Calculations on C$_{12}$H$_{14}$Cl$_{2}$ (P2$_{1}$/c) with r²SCAN+rVV10 shifted to the HSE06 gap yield a refractive index at long wavelengths of 1.91, an electronic permittivity of 3.65, a refractive index at 589 nm of 2.07, a birefringence at long wavelengths of 0.588, a birefringence at 589 nm of 0.844 and a Abbe number of 5.6.

Calculations on CuAlI2Cl2 (C2) with r²SCAN+rVV10 shifted to the HSE06 gap yield a refractive index at long wavelengths of 1.89, an electronic permittivity of 3.58, a refractive index at 589 nm of 1.94, a birefringence at long wavelengths of 0.039, a birefringence at 589 nm of 0.043 and a Abbe number of 28.

With r²SCAN+rVV10 shifted to the HSE06 gap, we obtain for C$_{10}$H$_{10}$ClNO (P2$_{1}$) a refractive index at long wavelengths of 1.85, an electronic permittivity of 3.42, a refractive index at 589 nm of 1.94, a birefringence at long wavelengths of 0.397, a birefringence at 589 nm of 0.462 and a Abbe number of 9.9.

With r²SCAN+rVV10 shifted to the HSE06 gap, we obtain for Rb4HgBi2 (R-3m) a refractive index at long wavelengths of 2.56, an electronic permittivity of 6.57, a refractive index at 589 nm of 3.78, a birefringence at long wavelengths of 0.828, a birefringence at 589 nm of 2.923 and an onset of direct absorption at 1 per μm of 1.52 eV.

Calculations on Nd$_{2}$CeRb$_{2}$Se$_{6}$ (C2/m) with r²SCAN+rVV10 shifted to the HSE06 gap yield a refractive index at long wavelengths of 2.29, an electronic permittivity of 5.26, a refractive index at 589 nm of 2.60, a birefringence at long wavelengths of 0.242, a birefringence at 589 nm of 0.474 and an onset of direct absorption at 1 per μm of 2.29 eV.

Calculations on SrMoF6 (R-3) with r²SCAN+U shifted to the HSE06 gap yield a refractive index at long wavelengths of 1.50, an electronic permittivity of 2.26, a refractive index at 589 nm of 1.52, a birefringence at long wavelengths of 0.017, a birefringence at 589 nm of 0.022 and an onset of direct absorption at 1 per μm of 5.53 eV.

With r²SCAN+rVV10 shifted to the HSE06 gap, we obtain for platinum(III) bromide (PtBr$_{3}$) (R$\bar{3}$) a refractive index at long wavelengths of 2.91, an electronic permittivity of 8.49, a refractive index at 589 nm of 3.80, a birefringence at long wavelengths of 0.063, a birefringence at 589 nm of 0.497 and an onset of direct absorption at 1 per μm of 1.77 eV.

With r²SCAN+rVV10 shifted to the HSE06 gap, we obtain for C4H8CdO6 (P21/c) a refractive index at long wavelengths of 1.62, an electronic permittivity of 2.63, a refractive index at 589 nm of 1.64, a birefringence at long wavelengths of 0.124, a birefringence at 589 nm of 0.130 and a Abbe number of 59.

With r²SCAN+rVV10 shifted to the HSE06 gap, we obtain for VRb$_{3}$Te$_{2}$Se$_{2}$ (Fmm2) a refractive index at long wavelengths of 2.33, an electronic permittivity of 5.44, a refractive index at 589 nm of 3.00, a birefringence at long wavelengths of 0.068, a birefringence at 589 nm of 0.318 and an onset of direct absorption at 1 per μm of 1.74 eV.

Calculations on BaAmF5 (C2/c) with r²SCAN shifted to the HSE06 gap yield a refractive index at long wavelengths of 1.56, an electronic permittivity of 2.44, a refractive index at 589 nm of 1.57, a birefringence at long wavelengths of 0.016, a birefringence at 589 nm of 0.017 and a Abbe number of 80.

With r²SCAN+rVV10 shifted to the HSE06 gap, we obtain for ZrSc$_{2}$Rb$_{2}$Te$_{6}$ (C2/m) a refractive index at long wavelengths of 2.85, an electronic permittivity of 8.11, a refractive index at 589 nm of 3.39, a birefringence at long wavelengths of 0.484, a birefringence at 589 nm of 0.673 and an onset of direct absorption at 1 per μm of 1.57 eV.

With r²SCAN shifted to the HSE06 gap, we obtain for CsIOF$_{4}$ (Pnma) a refractive index at long wavelengths of 1.58, an electronic permittivity of 2.50, a refractive index at 589 nm of 1.60, a birefringence at long wavelengths of 0.031, a birefringence at 589 nm of 0.033 and a Abbe number of 45.

With r²SCAN+rVV10 shifted to the HSE06 gap, we obtain for C$_{24}$H$_{30}$O$_{18}$P$_{6}$Tb$_{2}$ (P$\bar{1}$) a refractive index at long wavelengths of 1.70, an electronic permittivity of 2.88, a refractive index at 589 nm of 1.73, a birefringence at long wavelengths of 0.179, a birefringence at 589 nm of 0.202 and a Abbe number of 32.

With r²SCAN shifted to the HSE06 gap, we obtain for OsCa$_{2}$H$_{6}$ (Fm$\bar{3}$m) a refractive index at long wavelengths of 2.09, an electronic permittivity of 4.36, a refractive index at 589 nm of 2.14, a Abbe number of 28, an onset of direct absorption at 1 per μm of 4.62 eV and a calculated onset above band gap of 0.63 eV.

Calculations on PbRbSbO$_{4}$ (P2$_{1}$/m) with r²SCAN shifted to the HSE06 gap yield a refractive index at long wavelengths of 1.81, an electronic permittivity of 3.28, a refractive index at 589 nm of 1.86, a birefringence at long wavelengths of 0.046, a birefringence at 589 nm of 0.052 and a Abbe number of 22.

With r²SCAN shifted to the HSE06 gap, we obtain for TiSiO4 (F-43m) a refractive index at long wavelengths of 1.55, an electronic permittivity of 2.40, a refractive index at 589 nm of 1.57, a Abbe number of 33, an onset of direct absorption at 1 per μm of 6.10 eV and a calculated onset above band gap of 0.24 eV.

With r²SCAN+rVV10 shifted to the HSE06 gap, we obtain for Cs2La2US6 (C2/m) a refractive index at long wavelengths of 2.01, an electronic permittivity of 4.05, a refractive index at 589 nm of 2.08, a birefringence at long wavelengths of 0.126, a birefringence at 589 nm of 0.149 and an onset of direct absorption at 1 per μm of 3.50 eV.

Calculations on zinc aluminum selenide (ZnAl$_{2}$Se$_{4}$) (I$\bar{4}$2m) with r²SCAN shifted to the HSE06 gap yield a refractive index at long wavelengths of 2.39, an electronic permittivity of 5.69, a refractive index at 589 nm of 2.51, a birefringence at long wavelengths of 0.016, a birefringence at 589 nm of 0.016 and a Abbe number of 15.

Calculations on HfGa$_{2}$Cl$_{6}$ (P$\bar{3}$1m) with r²SCAN+rVV10 shifted to the HSE06 gap yield a refractive index at long wavelengths of 1.99, an electronic permittivity of 3.95, a refractive index at 589 nm of 2.07, a birefringence at long wavelengths of 0.177, a birefringence at 589 nm of 0.229 and a Abbe number of 15.

Calculations on UAuKTe$_{3}$ (Cmcm) with r²SCAN+rVV10 shifted to the HSE06 gap yield a refractive index at long wavelengths of 2.88, an electronic permittivity of 8.31, a refractive index at 589 nm of 3.42, a birefringence at long wavelengths of 0.363, a birefringence at 589 nm of 0.596 and an onset of direct absorption at 1 per μm of 1.67 eV.

Calculations on WRaO$_{4}$ (I4$_{1}$/a) with r²SCAN shifted to the HSE06 gap yield a refractive index at long wavelengths of 1.86, an electronic permittivity of 3.46, a refractive index at 589 nm of 1.89, a birefringence at long wavelengths of 0.019, a birefringence at 589 nm of 0.021 and a Abbe number of 43.

Calculations on K$_{4}$RbH$_{5}$ (C2/m) with r²SCAN shifted to the HSE06 gap yield a refractive index at long wavelengths of 1.59, an electronic permittivity of 2.51, a refractive index at 589 nm of 1.63, a birefringence at long wavelengths of 0.000, a birefringence at 589 nm of 0.000 and a Abbe number of 18.

Calculations on Ba6Ca6Mg(CO3)13 (R3) with r²SCAN shifted to the HSE06 gap yield a refractive index at long wavelengths of 1.66, an electronic permittivity of 2.75, a refractive index at 589 nm of 1.67, a birefringence at long wavelengths of 0.147, a birefringence at 589 nm of 0.154 and a Abbe number of 66. In the lab, Ba6Ca6Mg(CO3)13 (benstonite, R-3) shows a refractive index of 1.69 (at 589 nm, in the basal plane).

With r²SCAN+U+rVV10 shifted to the HSE06 gap, we obtain for VInRbCl$_{6}$ (P$\bar{3}$1c) a refractive index at long wavelengths of 1.72, an electronic permittivity of 2.96, a refractive index at 589 nm of 1.76, a birefringence at long wavelengths of 0.046, a birefringence at 589 nm of 0.070 and a Abbe number of 19.

With r²SCAN shifted to the HSE06 gap, we obtain for MoNa$_{3}$O$_{3}$F$_{3}$ (R3) a refractive index at long wavelengths of 1.69, an electronic permittivity of 2.84, a refractive index at 589 nm of 1.72, a birefringence at long wavelengths of 0.182, a birefringence at 589 nm of 0.203 and a Abbe number of 31.

Calculations on C$_{6}$H$_{4}$Cl$_{2}$N$_{2}$NiS (Pmma) with r²SCAN+rVV10 shifted to the HSE06 gap yield a refractive index at long wavelengths of 2.01, an electronic permittivity of 4.05, a refractive index at 589 nm of 2.12, a birefringence at long wavelengths of 0.487, a birefringence at 589 nm of 0.599 and an onset of direct absorption at 1 per μm of 3.03 eV.

With r²SCAN+U shifted to the HSE06 gap, we obtain for Co$_{3}$K$_{2}$F$_{8}$ (C2/m) a refractive index at long wavelengths of 1.44, an electronic permittivity of 2.07, a refractive index at 589 nm of 1.45, a birefringence at long wavelengths of 0.016, a birefringence at 589 nm of 0.017 and a Abbe number of 75.

With r²SCAN shifted to the HSE06 gap with spin–orbit coupling, we obtain for KTlH2Cl4 (I422) a refractive index at long wavelengths of 1.79, an electronic permittivity of 3.21, a refractive index at 589 nm of 1.83, a birefringence at long wavelengths of 0.092, a birefringence at 589 nm of 0.095 and a Abbe number of 27.

Calculations on RbCsBr$_{2}$ (P4/mmm) with r²SCAN+rVV10 shifted to the HSE06 gap yield a refractive index at long wavelengths of 1.61, an electronic permittivity of 2.59, a refractive index at 589 nm of 1.63, a birefringence at long wavelengths of 0.000, a birefringence at 589 nm of 0.000 and a Abbe number of 38.

With r²SCAN+rVV10 shifted to the HSE06 gap, we obtain for TlNaCs$_{2}$Sb$_{2}$ (Ibam) a refractive index at long wavelengths of 3.07, an electronic permittivity of 9.44, a refractive index at 589 nm of 3.75, a birefringence at long wavelengths of 0.343, a birefringence at 589 nm of 2.021 and an onset of direct absorption at 1 per μm of 1.12 eV.

With r²SCAN+U+rVV10 shifted to the HSE06 gap, we obtain for Cs2LiVCl6 (P-3m1) a refractive index at long wavelengths of 1.75, an electronic permittivity of 3.05, a refractive index at 589 nm of 1.78, a birefringence at long wavelengths of 0.018, a birefringence at 589 nm of 0.022 and a Abbe number of 32.

Calculations on Cd$_{2}$HgTe$_{3}$ (Cmc2$_{1}$) with r²SCAN shifted to the HSE06 gap with spin–orbit coupling yield a refractive index at long wavelengths of 2.92, an electronic permittivity of 8.51, a refractive index at 589 nm of 3.25, a birefringence at long wavelengths of 0.015, a birefringence at 589 nm of 0.096 and an onset of direct absorption at 1 per μm of 0.80 eV.